First-principles data

Rb$_{3}$PbCl$_{5}$ (space group Pnma) was studied in r2SCAN+rVV10, where its occupation n_4p per Rb atom equals 6.0, its DOS-weighted average of E − E$_{VBM}$ over occupied Rb 4p states equals -8.69 eV, its occupation n_6s per Pb atom equals 1.9, its DOS-weighted average of E − E$_{VBM}$ over occupied Pb 6s states equals -5.62 eV, its occupation n_6p per Pb atom equals 1.3 and its occupation n_3p per Cl atom equals 5.7.